Simulation summary

| Formula | Space group | System | Method | Result |
|---|---|---|---|---|
| tetragonal Sc5Ru4Ga | P4/mmm | - | PBEsol+DMFT | largest lasting magnetic moment of any d shell in the paramagnetic regime 0.048 μ_B; maximum instantaneous local moment of a d shell 1.435 μ_B; m*/m_band 1.064 |
| orthorhombic perovskite CdTiO3 | Pnma | ε_[001] = -0.8%, uniaxial | r²SCAN | distance from titanium to the furthest atom in its first coordination sphere 1.978 Å; mean lateral strain ε_lat 0.244 % |